r2SCAN meta-GGA gives La4NiIr3 (space group Pm) a volume of 29.5 Å³ per atom.
DFT-LDA predicts that WMo3S8 (space group P-6m2) has a hole mass (harmonic mean over directions) of 0.671 m_e, a shear modulus (Hill average) of 49.97 GPa, a Young's modulus (Hill average) of 119.9 GPa, an elastic constant C11 of 250.3 GPa and an elastic constant C12 of 59.55 GPa.
HSE06 hybrid DFT predicts that SrBe2P2 (space group P-3m1) has a calculated smallest direct gap of 1.800 eV.
rev-vdW-DF2 predicts that PtN2O2 (space group R-3m) has a bulk modulus of 45 GPa.
r²SCAN+rVV10 predicts that hexagonal BN (ε = +1.5% along [1-100], all other strain components zero) has an energy relative to the unstrained cell of 5.624 meV/atom and a uniaxial stress, positive in tension of 13.44 GPa.
DFT (PBEsol) gives Zn3BeS3Te (space group P3m1) an elastic constant C13 of 40.78 GPa, an elastic constant C33 of 152.8 GPa, an elastic constant C44 of 25.73 GPa, a Poisson's ratio (Hill average) of 0.303, a longitudinal speed of sound in a polycrystal of 5.036 km/s and a transverse speed of sound in a polycrystal of 2.675 km/s.
DFT (PBEsol) predicts that Zr3SiSe (space group Cmcm) (+2.4% biaxial strain in the (001) plane, other dimensions held) has a density of states within about 0.2 eV of the Fermi level of 0.670 states/eV per atom, an energy relative to the unstrained cell of 17.75 meV/atom and a mean in-plane stress, positive in tension of 5.439 GPa.
HSE06 hybrid DFT predicts that B5N2P2As (space group R3m) has a calculated band gap of 0.76 eV.
r²SCAN0 predicts that Cs2I5Cl (space group R-3m) has a volume of 46.2 Å³ per atom.
DFT (PBEsol) predicts that Al2Ga2Sb3As (space group P3m1) has a volume of 27.2 Å³ per atom.
DFT-LDA gives CsYSeTe (space group R3m) a calculated band gap of 1.23 eV.
DFT (PBEsol) predicts that FeNi4 intermetallic (space group Immm) ((100)-plane biaxial strain: +1.5%) has a lowest optical phonon at the zone centre (negative if imaginary) of 117.8 cm⁻¹.